r2SCAN predicts that Cr₄Ga₃N₃V₂ (space group Cmcm, #63) has a largest site-resolved magnetic moment of 2.31 μB, a magnetization of 0.00 T and an absolute spin polarisation at the Fermi level of 0.00 %.

r2SCAN gives NbO₅Y₂ (space group P2₁2₁2₁, #19) (remark: the magnetic order is undecided) a largest site-resolved magnetic moment of 0.39 μB, a magnetization of 0.11 T and an energy by which FM order is favored over the best competing order of 0.0 meV per magnetic atom.

r2SCAN predicts that Cu₂VZn (space group P4/mmm, #123) has a largest site-resolved magnetic moment of 1.43 μB, a magnetization of 0.00 T, an absolute spin polarisation at the Fermi level of 0.00 % and an energy by which FM order is favored over the best competing order of -124 meV per magnetic atom.

r2SCAN gives B₂Co₁₃Lu₃ (space group Cmmm, #65) (remark: the magnetic order is undecided) a largest site-resolved magnetic moment of 1.91 μB, a magnetization of 0.00 T, an absolute spin polarisation at the Fermi level of 0.00 % and an energy by which FM order is favored over the best competing order of -3 meV per magnetic atom.

r2SCAN gives Al₄FeRh₃ (space group Im-3m, #229) (remark: the magnetic order is undecided) a largest site-resolved magnetic moment of 0.71 μB, a magnetization of 0.00 T, an absolute spin polarisation at the Fermi level of 0.00 % and an energy by which FM order is favored over the best competing order of -4 meV per magnetic atom.

r2SCAN gives NbTi₂Zr (space group F-43m, #216) a largest site-resolved magnetic moment of 1.15 μB, a magnetization of 0.21 T and an absolute spin polarisation at the Fermi level of 19 %.

r2SCAN gives CrGeNb (space group P4/nmm, #129) a largest site-resolved magnetic moment of 2.81 μB, a magnetization of 0.00 T, an absolute spin polarisation at the Fermi level of 0.00 % and an energy by which FM order is favored over the best competing order of -402 meV per magnetic atom.

r2SCAN+U predicts that MoNi₂O₄ (space group Fd-3m, #227) has a largest site-resolved magnetic moment of 1.65 μB, a magnetization of 0.31 T and an energy by which FM order is favored over the best competing order of -101 meV per magnetic atom.

PBEsol gives MnNbN (space group P4/nmm) a largest site-resolved magnetic moment of 0.92 μB, a magnetization of 0.00 T, an absolute spin polarisation at the Fermi level of 0.00 % and an energy by which FM order is favored over the best competing order of -7 meV per magnetic atom.

r2SCAN predicts that CoFeSiTi₂ (space group Cm, #8) has a largest site-resolved magnetic moment of 2.35 μB, a magnetization of 0.30 T and an absolute spin polarisation at the Fermi level of 6 %.

r2SCAN predicts that Co₃SiY (space group Imma, #74) (remark: the magnetic order is undecided) has a largest site-resolved magnetic moment of 2.08 μB, a magnetization of 0.79 T, an absolute spin polarisation at the Fermi level of 44 % and an energy by which FM order is favored over the best competing order of 3 meV per magnetic atom.

r2SCAN+U+rVV10 gives Mn(O2)(OH)2·4H2O (space group C2/c) a largest site-resolved magnetic moment of 2.54 μB, a magnetization of 0.00 T and an energy by which FM order is favored over the best competing order of -53 meV per magnetic atom.

r2SCAN gives Cu₃NiPd₄ (space group Im-3m, #229) a largest site-resolved magnetic moment of 1.23 μB, a magnetization of 0.00 T, an absolute spin polarisation at the Fermi level of 0.00 % and an energy by which FM order is favored over the best competing order of -62 meV per magnetic atom.

r2SCAN+rVV10 gives FeCoRhSbAs4 (space group P21/c) a largest site-resolved magnetic moment of 2.13 μB, a magnetization of 0.00 T, an absolute spin polarisation at the Fermi level of 0.00 % and an energy by which FM order is favored over the best competing order of -10 meV per magnetic atom.

r2SCAN+U gives Ni10Ge3O16 (space group R-3m) (remark: the magnetic order is undecided) a largest site-resolved magnetic moment of 1.71 μB, a magnetization of 0.33 T and an energy by which FM order is favored over the best competing order of -59.3 meV per magnetic atom.

r2SCAN predicts that Fe₁₃Ni₃ (space group Amm2, #38) has a largest site-resolved magnetic moment of 2.92 μB, a magnetization of 2.41 T, an absolute spin polarisation at the Fermi level of 60 % and an energy by which FM order is favored over the best competing order of 79 meV per magnetic atom.